DFT results

| Formula | Space group | Case | lab value | Functional | CBM depth below vacuum [eV] |
|---|---|---|---|---|---|
| SrGe2B2O8(001) surface | Pnma | Ge2O2-terminated, with O beneath, from the bulk band edges | - | HSE06 hybrid DFT | 2.8 |
| potassium cobalt selenide (K6CoSe4) | P6_3mc | (11-20)-oriented surface, K-terminated, with KSe beneath, from the bulk band edges | - | HSE06 hybrid DFT | 0.6 |
| wurtzite InAs | P63mc | (11-20) surface, ending in InAs over InAs, from the bulk band edges | InAs (F-43m): electron affinity = 4.9 eV (300 K) | r²SCAN+rVV10 | 4.8 |
| calcium yttrium copper sulfide (CaYCuS3) | Cmcm | (010)-oriented surface, Ca-terminated, with 2 S beneath, from the bulk band edges | - | r2SCAN meta-GGA | 2.0 |